Computed values

r2SCAN meta-GGA run on V_O with added S near the a-HfO2/a-InGaZn4O7 interface, 0.2 Å into the amorphous HfO2 from interface 1 (remark: one site in one model; one charge is only metastable; the passivant doesn't stay bonded at the defect; the defect moves or rebonds away from this site; includes a wider rearrangement of the stack; an unsure charge correction; its depth differs with its charge; the same calculation in HSE06 missed its lab check) finished: transition level above valence band of amorphous InGaZn4O7 (+6/+5) = 1.79 eV
HISS run on V_O with added S near the a-Al2O3/a-InGaZn4O7 interface, 0.1 Å into the amorphous Al2O3 from interface 1 (remark: one site in one model; a metastable level in HSE06; the defect moves or rebonds away from this site; its depth differs with its charge; the same calculation in HSE06 missed its lab check) finished: transition level above valence band of amorphous InGaZn4O7 (+6/+4) = 1.52 eV